1. monoclinic Y2CoF8 (space group C2/m): r²SCAN+U ΘCW -1.4 K
2. triclinic NaMo2O2(PO4)(P2O7) (space group P-1): r²SCAN+U ΘCW -9.9 K
3. monoclinic SrHfVO5 (space group C2/c): r²SCAN+U ΘCW 3.5 K
4. hexagonal CrMoSe2S2 (space group P-6m2): r2SCAN meta-GGA ΘCW -1330 K
5. orthorhombic LiVO(PO4): r²SCAN+U ΘCW -7.1 K
6. monoclinic Cs2VTe2Se (space group C2/m): r2SCAN meta-GGA ΘCW -244 K
7. RbCrP2Se4S3 (space group C2): r²SCAN+rVV10 ΘCW -22 K
8. tetragonal CaFe2P2 (space group I4/mmm): r2SCAN meta-GGA (remark: With all its spins parallel, the crystal lies 62 meV per spin above this order in r2SCAN, which is far less than in the model. So its spins don't follow the model, and none of these values can be relied on) ΘCW -1380 K